Simulation summary

| formula | case | functional | shortest bond length Mn-C [Å] | longest bond length Mn-C [Å] | bond length Mn-Mn [Å] |
|---|---|---|---|---|---|
| gaseous dimanganese decacarbonyl (Mn2(CO)10) | Mn atom (bonded to 5 C and Mn; one of 2 alike), free molecule | r²SCAN+rVV10 | 1.79 | 1.84 | 2.92 |